{"compound": "C", "space_group": "Fd-3m", "system": "Ag on a lattice site, charge -1, spin 1, about C3v symmetry, nucleus: C with 4 C at 1.51 to 1.55 Å, 3.98 Å from the atom with the most spin, mean of 3 alike", "method": "DD-PBE0 on HSE06 geometries", "isotropic HFCC for ¹³C [MHz]": 12.2, "¹³C anisotropic hyperfine parameter b (A∥ = a + 2b) [MHz]": 1.41, "net unpaired spin inside the atomic Voronoi polyhedron [electrons]": 0.022}
{"compound": "4H-SiC", "space_group": "P6_3mc", "system": "Au on the Si site, 4H polytype, charge 0, spin 3/2, on the hexagonal site of Si, about C3v symmetry, nucleus: C with 4 Si at 1.88 to 1.89 Å, 4.77 Å from the atom with the most spin, mean of 3 alike", "method": "DD-PBE0 on HSE06 geometries", "isotropic HFCC for ¹³C [MHz]": 4.85, "¹³C anisotropic hyperfine parameter b (A∥ = a + 2b) [MHz]": 1.27, "net unpaired spin inside the atomic Voronoi polyhedron [electrons]": 0.034}